Simulation summary

[HSE06 on r2SCAN geometries] amorphous InGaZnO4 (cooled at 3 K/ps), O atom (bonded to 1 In, 2 Ga and 1 Zn; 2.76 Å from the defect) at an O vacancy holding two H (charge 0; as two H on metals; the missing O was bonded to 3 In and 1 Zn; nearest metals Zn at 1.9 Å, In at 2.2 Å, In at 2.2 Å, In at 2.3 Å and Ga at 3.1 Å) (remark: such values missed their lab check; a learned potential made the glass): ¹⁷O NMR quadrupolar coupling parameter C_Q = -2.21 MHz
[rev-vdW-DF2] bare (100) surface of TiN, ordered monolayer of the thiol C4H10S (R-SH → RS* + ½ H2, R = butyl), 3.74 molecules per nm², 1 per cell (remark: this kind of calculation missed its lab check; such tilts were far too large): chain tilt with respect to the substrate normal = 57 degrees